Computed values

With r2SCAN+D3(BJ)-ATM, we obtain for ordered NbBr1.5Cl2.5 (P1) a CBM effective mass of 2.33 m0.

With PBEsol, we obtain for SnSi2Ge3 (Imm2) (remark: doubtful: the gap is so narrow that the bands may be inverted) a CBM effective mass of 0.27 m0.

Calculations on strontium aluminum tantalate (P4/mcc) with PBEsol yield a CBM effective mass of 0.83 m0.

With PBE+D3(BJ), we obtain for Sb4SeS3I4 (Pm) a CBM effective mass of 0.42 m0.

With LDA, we obtain for ScAl2InN4 (Pmmm) a CBM effective mass of 0.34 m0.

With PBEsol, we obtain for TaVNb2O10 (Cm) (remark: doubtful) a CBM effective mass of 0.59 m0.

With LDA, we obtain for a 2D sheet of MoSeTe (R3m) (1 monolayer) (remark: doubtful) a CBM effective mass of 0.61 m0.

With GLLB-SC, we obtain for Cd4P6ICl (C2) a CBM effective mass of 0.34 m0.